amorphous form of InGaZnO₄, O atom (bonded to 1 In, 1 Ga and 1 Zn; 2.91 Å from the defect) at an O vacancy holding two H (charge 0; as two H on metals; the missing O was bonded to 1 Ga and 2 Zn; nearest metals Zn at 1.5 Å, Zn at 2.7 Å, Zn at 2.8 Å, Zn at 3.5 Å and Ga at 3.5 Å) by LAK on r2SCAN geometries (remark: such values missed their lab check; a learned potential made the glass; the structure isn't a minimum in HSE06; includes a lasting rearrangement of the glass) → quadrupole coupling C_Q of ¹⁷O 4.68 MHz